DFT results

At the HSE12s level, the (100) surface of MgInAl (P4/nmm) (6.2 Å film) (remark: doubtful) shows a work function φ of 3.9 eV.

At the r²SCAN level, the (110) surface of Mg3La4Sc (P4/mmm) (5.5 Å film) shows a surface energy σ of 0.8 J m-2.

According to r²SCAN, monoclinic Zr₂TiN₂(010) surface (No. 12) (4.6 Å thick film) has a N(E) within ~0.2 eV of E_F of 0.462 states/eV per atom.

At the r2SCAN+D3(BJ)-ATM level, Ga4Al2AsSb5 (C2) (remark: doubtful: it includes the strain energy of another functional's geometry) shows an E_f of -0.3 eV per atom.